Simulation summary

We ran r²SCAN+rVV10 on polar orthorhombic (Pca21) ZrO2 (clamped to the polar phase's (011) plane at -2% biaxial strain, in its own lowest orientation) and found that its effective coordination number of Zr is 6.8, its mean Zr bond length is 2.134 angstrom, its effective coordination number of O is 3.4 and its mean O bond length is 2.133 angstrom.